NiAl (Pm-3m), V_Al–I complex, I next to 8 Ni and 6 Al by r2SCAN → shortest I-Ni distance 2.59 Å, shortest I-Al distance 2.96 Å, distance of I from the nearest ideal Al site (a vacated one) 0.00 Å